Simulation summary

formula  space group  method  magnetic moment per atom [μB per atom]
monoclinic AuMoN  P21/m  r2SCAN meta-GGA  0.00
tetragonal VCo4H5  I4/m  GGA-PBEsol  0.15
monoclinic In7Si  P21/m  r2SCAN meta-GGA  0.00
rhombohedral Ba4O3  R-3m  r2SCAN meta-GGA  0.00
orthorhombic BaMnTaN3  Pnma  r2SCAN meta-GGA  0.00
tetragonal InF  P4/nmm  r2SCAN meta-GGA  0.00
soddyite (U2SiO8·2H2O)  -  r2SCAN+rVV10  0.00
orthorhombic Ag2Nb2S5  Pmm2  r2SCAN+rVV10  0.00